Calculated properties

compound & space group & system & theory & remark & result & experiment \\
\hline
orthorhombic ZrPbO$_3$ & - & point defect Mg$_\text{Pb}$, 4g Wyckoff position, first coordination shell of 4 oxygen atoms at an average distance of 2.50 Å & DD-RSH-CAM & the carriers may be the host's own & ε(2+/0) − E$_v$ 0.80 eV; E$_c$ − ε(2+/0) 3.57 eV; ε(0/2−) − E$_v$ 3.83 eV; E$_c$ − ε(0/2−) 0.54 eV & - \\
diamond cubic Si & Fd-3m & Fe on Si's site, net spin 3 μB at charge +1 and 4 μB at charge 0 & HSE & the spin is unsure & ε(+/0) − E$_v$ 0.10 eV; E$_c$ − ε(+/0) 1.04 eV & Si (Fd-3m): defect level above the valence band 0.39 eV (for Fe, donor, deep), defect level below the conduction band 0.7 eV (for Fe, donor) \\
β-Ga$_2$O$_3$ & - & point defect Hg$_\text{Ga}$, at the Ga site with 6 O neighbors (average distance 2.00 Å), spin moment 1 μB in the 0 charge state and 0 μB in the -1 charge state & HISS & this method missed its lab check & ε(0/−) − E$_v$ 2.08 eV; E$_c$ − ε(0/−) 3.31 eV & - \\
fluorite CeO$_2$ & - & point defect N$_\text{O}$ & HSE & r2SCAN misplaces the host's 4f levels; the host's gap may be too narrow; not checked against measurements & ε(4+/2+) − E$_v$ 1.66 eV; E$_c$ − ε(4+/2+) 1.97 eV & - \\
1T-HfS2 & P-3m1 & interstitial B & DD-RSH-CAM + a hydrogenic model with r²SCAN's band mass & a lower state may be missing; the guest may have taken a host atom's site; not converged with the cell's size; this method missed its lab check & ε(3+/2+) − E$_v$ 1.84 eV; E$_c$ − ε(3+/2+) 0.21 eV & - \\
Mo_W in free-standing monolayer 2H-WSe$_2$ & - & - & dielectric-dependent range-separated hybrid r²SCAN & a charge is only barely stable; such values missed their lab check & ε(0/−) − E$_v$ 2.56 eV; E$_c$ − ε(0/−) 0.02 eV; absolute (0/-1) transition level (vacuum level = 0) -3.21 eV & - \\
3C-SiC & F-43m & Na on Si's site & DD-RSH-CAM & - & ε(0/−) − E$_v$ 1.84 eV; E$_c$ − ε(0/−) 0.60 eV; ε(−/2−) − E$_v$ 2.12 eV; E$_c$ − ε(−/2−) 0.32 eV & - \\
lead zirconium titanium oxide Pb$_2$ZrTiO$_6$ & R3m & point defect Ta$_\text{i}$ & r²SCAN with HSE06 band edges & a lower state may be missing; the guest may have taken a host atom's site; spin-orbit coupling matters here, and is left out; less sure for a partly filled d or f shell; an unsure finite-size correction; the host's gap is unsure & ε(5+/4+) − E$_v$ 2.44 eV; E$_c$ − ε(5+/4+) 1.44 eV & - \\
Rh_W in free-standing monolayer 2H-WS$_2$ & - & - & HSE & such values missed their lab check & ε(0/−) − E$_v$ 1.61 eV; E$_c$ − ε(0/−) 0.75 eV; absolute (0/-1) transition level (vacuum level = 0) -4.50 eV; ε(−/2−) − E$_v$ 2.81 eV; E$_c$ − ε(−/2−) -0.45 eV; absolute (-1/-2) transition level (vacuum level = 0) -3.30 eV & - \\
Ag-for-Pt substitution in a freestanding 1T-phase PtSe$_2$ monolayer & - & - & dielectric-dependent range-separated hybrid r²SCAN & such values missed their lab check & ε(+/0) − E$_v$ 0.43 eV; E$_c$ − ε(+/0) 2.05 eV; absolute (+1/0) transition level (vacuum level = 0) -6.02 eV; ε(0/−) − E$_v$ 1.48 eV; E$_c$ − ε(0/−) 0.99 eV; absolute (0/-1) transition level (vacuum level = 0) -4.96 eV & - \\
Ru_i in amorphous Si$_2$N$_2$O & - & mean of per-cell minimum-energy sites & PBEsol on r²SCAN geometries & not checked against measurements; a learned potential made the glass; the guest binds to a flaw of the glass in some cells; this method may prefer other sites & ε(2+/+) − E$_v$ 0.26 eV; ε(+/0) − E$_v$ 0.74 eV; ε(0/−) − E$_v$ 1.48 eV & - \\
LiNbO3-type TaLiO$_3$ & - & point defect Zr$_\text{Li}$ & HSE & less sure for a partly filled d or f shell; the host's gap is unsure & ε(3+/+) − E$_v$ 4.92 eV; E$_c$ − ε(3+/+) 0.56 eV & - \\
substitutional Ge on the S site in a freestanding puckered GeS monolayer & - & - & r²SCAN+rVV10 with spin–orbit coupling & the same atoms are lower as another defect; such values missed their lab check & ε(+/0) − E$_v$ -0.08 eV; E$_c$ − ε(+/0) 2.03 eV; absolute (+1/0) transition level (vacuum level = 0) -5.41 eV; ε(0/−) − E$_v$ 1.40 eV; E$_c$ − ε(0/−) 0.55 eV; absolute (0/-1) transition level (vacuum level = 0) -3.93 eV & - \\
CuAu-ordered AlGaAs$_2$ & - & point defect Ti$_\text{i}$, alloy with an ordered atomic arrangement & r²SCAN with HSE06 band edges & a lower state may be missing; less sure for a partly filled d or f shell & ε(2+/+) − E$_v$ 0.55 eV; E$_c$ − ε(2+/+) 1.29 eV & - \\
In$_4$AsP$_3$ & P$\bar{4}$3m & point defect Sn$_\text{P}$, alloy with an ordered atomic arrangement & DD-RSH-CAM & this method missed its lab check & ε(+/0) − E$_v$ 0.26 eV; E$_c$ − ε(+/0) 0.92 eV; ε(0/−) − E$_v$ 0.54 eV; E$_c$ − ε(0/−) 0.64 eV & - \\
P_Mo in free-standing monolayer 2H-MoTe$_2$ & - & - & HSE & such values missed their lab check & ε(+/0) − E$_v$ 0.19 eV; E$_c$ − ε(+/0) 1.38 eV; absolute (+1/0) transition level (vacuum level = 0) -5.02 eV; ε(0/−) − E$_v$ 0.91 eV; E$_c$ − ε(0/−) 0.66 eV; absolute (0/-1) transition level (vacuum level = 0) -4.31 eV & - \\
complex of substitutional C_B and a neighboring H adatom in an isolated h-BN monolayer & - & - & r²SCAN+rVV10 with spin–orbit coupling & such values missed their lab check & ε(0/−) − E$_v$ 5.76 eV; absolute (0/-1) transition level (vacuum level = 0) -0.28 eV & - \\
ZnInGaO4 (zinc indium gallium oxide) & R3m, rhombohedral & B at the Zn position & DD-RSH-CAM + a hydrogenic model with r²SCAN's band mass & the host's gap may be too wide; this method missed its lab check & ε(+/0) − E$_v$ 4.44 eV; E$_c$ − ε(+/0) 0.03 eV & - \\
Al-for-Sn substitution in a freestanding 1T-phase SnS$_2$ monolayer & - & - & HSE & the defect holds the carrier little better than the perfect sheet does; such values missed their lab check & ε(2+/+) − E$_v$ 0.01 eV; E$_c$ − ε(2+/+) 2.51 eV; absolute (+2/+1) transition level (vacuum level = 0) -7.43 eV & - \\
gallium phosphide GaP & - & point defect O$_\text{P}$, net spin moment: 0 μB for charge +1, 1 μB for charge 0 & HSE & this level is far from its measurements & ε(+/0) − E$_v$ 1.39 eV; E$_c$ − ε(+/0) 0.87 eV & GaP (F-43m): defect level above the valence band 1.453 eV (for O, donor, first electron, P site, optical threshold from valence band to 1S(A1), optical absorption threshold), defect level below the conduction band 0.78 eV (for O, donor on P site, first of two bound electrons, thermal emission activation energy) \\
Cu_Mo in free-standing monolayer 2H-MoSe$_2$ & - & - & r²SCAN+rVV10 & such values missed their lab check & ε(−/2−) − E$_v$ 1.91 eV; E$_c$ − ε(−/2−) -0.34 eV; absolute (-1/-2) transition level (vacuum level = 0) -3.67 eV & - \\
aluminum arsenide AlAs & - & point defect Pd$_\text{i}$ & DD-RSH-CAM & a lower state may be missing; less sure for a partly filled d or f shell; this method missed its lab check & ε(+/0) − E$_v$ 0.38 eV; E$_c$ − ε(+/0) 1.85 eV & - \\
B$_4$C & Cm & point defect Cl$_\text{C}$, lattice site of multiplicity 2 and Wyckoff letter a, bonded to 4 B, bond lengths averaging 1.56 Å & DD-RSH-CAM & the carriers may be the host's own & ε(0/2−) − E$_v$ 3.15 eV; E$_c$ − ε(0/2−) 0.87 eV & - \\
zinc-blende InP & F-43m & Ta on In's site & DD-RSH-CAM & spin-orbit coupling matters here, and is left out; less sure for a partly filled d or f shell & ε(2+/+) − E$_v$ 0.54 eV; E$_c$ − ε(2+/+) 0.91 eV; ε(+/0) − E$_v$ 0.94 eV; E$_c$ − ε(+/0) 0.51 eV & - \\